compound & case & theory & remark & Eb,H (positive if bound) w.r.t. interstitial H 1.8 Å into amorphous Si3N4 at EF = GaN mid-gap [eV] & energy gained by binding H, relative to interstitial H 1.8 Å into a-Si3N4, for EF at the GaN conduction-band edge [eV] \\
\hline
an N dangling bond (backed by two Si) with added H near the interface of Si3N4 on the polar faces of GaN & 5.4 Å into the amorphous Si3N4 from interface 1, the Ga face, (0001), of GaN against Si3N4 & HSE06 & one site in one model; a lower structure may be missing; not checked against measurements & 0.64 & 0.83 \\